Calculated properties

GaMoO$_3$ (R32, #155) was studied in r2SCAN+U+rVV10, where its density equals 6.62 g/cm³ and its decomposition energy (negative if stable) equals 14 meV per atom.

Within r2SCAN, VMo$_2$P$_3$ (P6$_3$/mmc, #194) is found to have an incompressibility of 212 GPa.

K2ZnPtF6 (Fm-3m) was studied in r2SCAN, where its formation energy equals -2.29 eV/atom.

Within r2SCAN, Rh$_2$MoO$_6$ (P2, #3) is found to have a density of 7.00 g/cm³, a decomposition energy (negative if stable) of 25 meV per atom and a crystal binding energy relative to isolated atoms of 5.13 eV/atom.